[rev-vdW-DF2] NH3 adsorbed on Rh(211) precovered with 1.7 acac per nm², 1.78 nm² cell, acac: acetylacetonate: net charge of the adsorbed species by Bader analysis = 0.19 e, ΔΦ (after minus before adsorption) = -0.33 eV, largest harmonic frequency of the adsorbed species = 3456 cm⁻¹
[rev-vdW-DF2] COOH adsorbed on the (111) surface of iridium precovered with 1.9 hfac per nm², 1.61 nm² cell, hfac: hexafluoroacetylacetonate: net charge of the adsorbed species by Bader analysis = -0.18 e, ΔΦ (after minus before adsorption) = 0.03 eV, largest harmonic frequency of the adsorbed species = 3047 cm⁻¹
[rev-vdW-DF2] H2O adsorbed on (CH3)3CN-precovered Mo(110) with 2.9 (CH3)3CN per nm², in-plane cell area 1.75 nm²: net charge of the adsorbed species by Bader analysis = -0.04 e, ΔΦ (after minus before adsorption) = -0.09 eV, largest harmonic frequency of the adsorbed species = 3517 cm⁻¹
[rev-vdW-DF2] CH3CH(CH3)OH adsorbed on Ru(0001) precovered with 5.9 CH3 per nm², 1.02 nm² cell: net charge of the adsorbed species by Bader analysis = -0.02 e, ΔΦ (after minus before adsorption) = -0.19 eV, largest harmonic frequency of the adsorbed species = 3376 cm⁻¹